Computed values

crystal  space group  system  theory  result
Al4 Ba1 Se7  Pc  -  r2SCAN+rVV10  formation energy -1.29 eV atom⁻¹
Hf2 N2 S1  Immm  S_N  r2SCAN with HSE06 band edges  free-to-bound emission linewidth at room temperature (hole capture in charge state 0) 0.47 eV